1. MnGa2O4 (I-4): r²SCAN+U m*_DOS (electrons) 0.35 m_0, effective density of states in the conduction band at 300 K 5.3e+18 per cm³, energy separation to the next conduction band of the same spin 2.47 eV, effective hole mass 16 m_0, hole density-of-states effective mass 14 m_0, effective valence band density of states (300 K) 1.3e+21 per cm³
2. RbMgNpBr6 (P-31c): r²SCAN+rVV10 m*_DOS (electrons) 22 m_0, effective density of states in the conduction band at 300 K 2.6e+21 per cm³, energy separation to the next conduction band of the same spin 0.00 eV, separation between the spin-up and spin-down conduction band minima 0.84 eV, effective hole mass 30 m_0, hole density-of-states effective mass 13 m_0